a-Si$_3$N$_4$ with an areal density of 4.3 per nm² for NH$_2$ and 4.3 per nm² for NH, bis(dimethylamino)dimethylsilane adsorbed, 1.16 nm² cell
functional: r2SCAN+rVV10
remark: one patch of a glass that a learned potential made; the slab has a lower form
closest approach of the molecule's N to any surface H atom: 2.31 Å
net charge of the adsorbed molecule by Bader charge analysis: -0.01 e

H-terminated Ge(100)-(2×1), one H per surface dimer atom, (dimethylamino)trimethylsilane adsorbed, 1.28 nm² cell
functional: r2SCAN+rVV10
closest approach of the molecule's N to any surface H atom: 2.22 Å

Cu$_2$O(100) with 5.6 bridging OH/nm² (model of native copper oxide), (ethylcyclopentadienyl)(pyrrolyl)ruthenium adsorbed, 1.43 nm² cell
functional: r2SCAN+rVV10
closest approach of the molecule's N to any surface H atom: 1.82 Å
net charge of the adsorbed molecule by Bader charge analysis: 0.02 e

a-Si$_2$N$_2$O surface with 1.7 NH$_2$ nm⁻², 3.4 OH nm⁻² and 3.4 NH nm⁻², (dimethylamino)trimethylsilane adsorbed, 1.18 nm² cell
functional: r2SCAN+rVV10
remark: one patch of a glass that a learned potential made; the slab has a lower form
closest approach of the molecule's N to any surface H atom: 1.79 Å
net charge of the adsorbed molecule by Bader charge analysis: 0.05 e

amorphous SiO$_2$ surface with an OH density of 4.1 nm⁻², hexamethyldisilazane adsorbed, 1.45 nm² cell
functional: r2SCAN+rVV10
remark: one patch of a glass that a learned potential made; the reference surface relaxed to a lower form; the slab has a lower form
closest approach of the molecule's N to any surface H atom: 1.59 Å
net charge of the adsorbed molecule by Bader charge analysis: 0.12 e

hydroxylated rutile SnO2(110), with 4.7 terminal OH and 4.7 bridging OH per nm², (dimethylamino)trimethylsilane adsorbed, 1.29 nm² cell
functional: r2SCAN+rVV10
remark: a lower, reacted state exists; sensitive to the slab's thickness
closest approach of the molecule's N to any surface H atom: 1.76 Å
net charge of the adsorbed molecule by Bader charge analysis: 0.07 e

Si(100)-(2×1), with one OH and one H on each dimer, and every OH on the same side of the row, aniline adsorbed, 1.18 nm² cell
functional: r2SCAN+rVV10
closest approach of the molecule's N to any surface H atom: 1.73 Å
closest approach of the molecule's H to any surface O atom: 1.99 Å

TiN(111), with a full layer of O in the places of the next N, and H on one O in three, bis(dimethylamino)dimethylsilane adsorbed, 0.93 nm² cell
functional: r2SCAN+rVV10
closest approach of the molecule's N to any surface H atom: 1.51 Å
percentage elongation of the most stretched Si-N bond of the adsorbate: 4 %
net charge of the adsorbed molecule by Bader charge analysis: 0.13 e